Calculated properties

At the TASK level, a near-interface V_Si at SiO2/4H-SiC(1-100) (0.2 Å into the 4H-SiC from interface 2, at a site bonded to 3 C + 1 O) (remark: one site in one model; a metastable level in HSE06; the defect moves or rebonds away from this site; a broken-symmetry spin state; the same calculation in HSE06 missed its lab check) shows an E_t − E_v (0/-1), 4H-SiC of 1.03 eV.